r2SCAN meta-GGA predicts that the (011) face of monoclinic Hf3RbCs2Ge3SbO16 (Pc, no. 7) (remark: may be polar) has a surface energy of 0.84 J m⁻².
r2SCAN meta-GGA gives the (10-11) face of rhombohedral Ni6La6P16S (R3m, no. 160) (NM calculation) a surface energy of 1.08 J m⁻².
r2SCAN meta-GGA predicts that the (20-21) face of hexagonal AlV3Zr2 (P6_3/mmc, no. 194) has a surface energy of 1.95 J m⁻².
r2SCAN meta-GGA gives the (120) surface of AgCu2PSe4 (Pmn21) a surface energy of 0.17 J m⁻².
r2SCAN meta-GGA predicts that the (110) face of orthorhombic ThSb2O7 (Imma, no. 74) (remark: may be polar) has a surface energy of 1.43 J m⁻².
r2SCAN meta-GGA predicts that the (013) face of orthorhombic NiMoTaB2 (Imm2, no. 44) (NM calculation) has a surface energy of 3.48 J m⁻².
r2SCAN meta-GGA predicts that the (110) face of tetragonal WBa2O5 (P4mm, no. 99) (remark: perhaps lowered by a distortion) has a surface energy of 0.74 J m⁻².
r2SCAN meta-GGA gives the (102) surface of RuBe3 (Pmmn) a surface energy of 2.47 J m⁻².
r2SCAN meta-GGA predicts that the (301) face of tetragonal Ca2BAsN4 (I-4, no. 82) (remark: may be polar) has a surface energy of 0.84 J m⁻².
r2SCAN meta-GGA gives the (010) face of monoclinic AlBO3 (Cc, no. 9) a surface energy of 0.80 J m⁻².
r2SCAN meta-GGA predicts that the (310) face of tetragonal NbScO4 (I4_1/a, no. 88) has a surface energy of 1.23 J m⁻².
r2SCAN+rVV10 predicts that the (01-15) face of rhombohedral Sn2Li2Te3 (R-3m, no. 166) has a surface energy of 0.31 J m⁻².
r2SCAN+rVV10 gives the (12-32) face of rhombohedral LaN (R3m, no. 160) a surface energy of 1.13 J m⁻².
r2SCAN meta-GGA predicts that the (010) face of orthorhombic Al3CuSb2Te2 (Pmc2_1, no. 26) has a surface energy of 0.17 J m⁻².
r2SCAN meta-GGA predicts that the (110) face of tetragonal AlGaHgSiAs4 (I-4, no. 82) (remark: may be polar) has a surface energy of 0.66 J m⁻².
r2SCAN meta-GGA gives the (311) face of cubic In2Sc6O (Fm-3m, no. 225) a surface energy of 1.38 J m⁻².
r2SCAN meta-GGA gives the (103) face of tetragonal Ga2Ge2As (I4_1/amd, no. 141) a surface energy of 0.78 J m⁻².
r2SCAN meta-GGA predicts that the (211) face of tetragonal ZnAu2Y2BaSb4 (I-42d, no. 122) has a surface energy of 0.63 J m⁻².
r2SCAN meta-GGA predicts that the (102) face of tetragonal AlAgSi2As4 (I-42m, no. 121) has a surface energy of 0.56 J m⁻².
r2SCAN+rVV10 gives the (102) face of monoclinic Se8S (P2/c, no. 13) a surface energy of 0.18 J m⁻².
r2SCAN+rVV10 gives the (110) face of cubic KCs2Sb (F-43m, no. 216) a surface energy of 0.32 J m⁻².
r2SCAN+rVV10 gives the (10-17) face of rhombohedral Zn2P2Se6 (R-3, no. 148) a surface energy of 0.25 J m⁻².
r2SCAN meta-GGA predicts that the (010) face of orthorhombic HfO2 (Pbcn, no. 60) has a surface energy of 1.50 J m⁻².
r2SCAN meta-GGA gives the (211) face of tetragonal Hg2Mg (I4/mmm, no. 139) a surface energy of 0.51 J m⁻².
r2SCAN meta-GGA predicts that the (02-21) face of rhombohedral NiFe3 (R-3m, no. 166) has a surface energy of 2.38 J m⁻².
r2SCAN+rVV10 predicts that the (01-18) face of rhombohedral Bi2LaTe4I (R3m, no. 160) has a surface energy of 0.46 J m⁻².
r2SCAN+rVV10 gives the (221) face of monoclinic BiGeO4 (P2/c, no. 13) a surface energy of 0.82 J m⁻².
r2SCAN+rVV10 gives the (02-21) face of rhombohedral Ga8Sr4Ge15 (R3, no. 146) a surface energy of 0.97 J m⁻².
r2SCAN+rVV10 predicts that the (331) face of cubic In6MgAs4Se4 (F-43m, no. 216) (remark: may be polar) has a surface energy of 0.77 J m⁻².
r2SCAN meta-GGA predicts that the (10-1) face of beta′-MoO3 (P2_1/c, no. 14) (remark: perhaps lowered by a distortion) has a surface energy of 0.50 J m⁻².
r2SCAN+rVV10 predicts that the (10-11) face of rhombohedral Tl3SbS3 (R3m, no. 160) has a surface energy of 0.27 J m⁻².
r2SCAN meta-GGA gives the (001) face of monoclinic Sr2Ba3Ge2N6 (C2/m, no. 12) (remark: perhaps lowered by a distortion) a surface energy of 1.16 J m⁻².